At the HSE06 level, the (010) surface of KTlO (C2/m) (3.6 Å film) shows an ionization potential of 4.63 eV.